First-principles data

Task: estimate the PBEsol result for HfZrS4 [Pmmn].
Answer: E_form -1.4 eV/atom

Q: What does LDA give for TaK₃Sb₂O₉ [P3̄m1]?
A: The E_form is -2.3 eV/atom.